{"formula": "GeSc4Te4", "sg": "C2/m, monoclinic", "xc": "r2SCAN+rVV10", "DOS at the Fermi level (SOC included) [per eV per atom]": 0.12}
{"formula": "PbSiTe4Tl2", "sg": "I-42m, tetragonal", "xc": "r2SCAN+rVV10", "E_form [eV atom⁻¹]": -0.3}
{"formula": "NbOF3", "sg": "P-1", "xc": "r2SCAN+rVV10", "E_hull [meV per atom]": 71, "cohesive energy [eV atom⁻¹]": 5.67, "ρ_calc [g/cm3]": 3.32}
{"formula": "KMo2S4", "sg": "P2", "xc": "r2SCAN", "mean atoms-in-molecules (AIM) charge on K [e]": 0.84, "mean atoms-in-molecules (AIM) charge on Mo [e]": 1.33, "mean atoms-in-molecules (AIM) charge on S [e]": -0.87}
{"formula": "HfZr2Al", "sg": "P4/mmm", "xc": "r2SCAN", "DOS at the Fermi level (SOC included) [per eV per atom]": 0.76, "cohesive energy including spin-orbit coupling [eV atom⁻¹]": 5.48}
{"formula": "hexagonal Na3Bi", "sg": "P63/mmc", "xc": "r2SCAN+rVV10", "ab-plane hole mass [mₑ]": 0.96, "hole effective mass along c [mₑ]": 3.3}
{"formula": "ordered Zr0.75Ti0.25", "sg": "Pmmn, orthorhombic", "xc": "r2SCAN", "real part of the dielectric function at 633 nm": -1.7, "imaginary relative permittivity (2nk) at 633 nm": 31}
{"formula": "O6Se2Te", "sg": "R3, rhombohedral", "xc": "r2SCAN+rVV10", "CBM effective mass [mₑ]": 0.66}
{"formula": "Ca3Na2PuS6", "sg": "C2/m, monoclinic", "xc": "HSE06", "theoretical Eg (direct) [eV]": 1.95}
{"formula": "HfTiO4", "sg": "P1", "xc": "r2SCAN", "electron effective mass at 5° from the normal to the bc plane [mₑ]": 2.8, "me* at 5° from b [mₑ]": 36}
{"formula": "F6GeW", "sg": "R-3, rhombohedral", "xc": "r2SCAN+U", "dE_g/dP [meV/GPa]": -51.7, "theoretical volumetric deformation potential of the energy gap [eV]": 0.86, "theoretical logarithmic volume derivative of the minimum direct bandgap [eV]": 0.81, "volume scaling exponent of the magnetic moment": 0.01, "bulk modulus of elasticity [GPa]": 16.6}
{"formula": "BaCe2MnN4", "sg": "Cmcm, orthorhombic", "xc": "r2SCAN", "5p orbital population per Ba atom (occupied states)": 5.9, "Ba 5p-band center vs. VBM (occupied states) [eV]": -13.28, "5d orbital population per Ce atom (occupied states)": 1.7, "Ce 5d-band center vs. VBM (occupied states) [eV]": -3.00, "4f orbital population per Ce atom (occupied states)": 0.9, "Ce 4f-band center vs. VBM (occupied states) [eV]": -1.61}